Measurements on Pt (Fm-3m) find a plasma energy of 6.6 eV (300 K, infrared Drude fit). At the GGA-PBEsol level, platinum in Fm-3m shows a directionally averaged bare plasma frequency of 8.893 eV and an orientation-averaged ρλ product of 3.451 10⁻¹⁶ Ω m².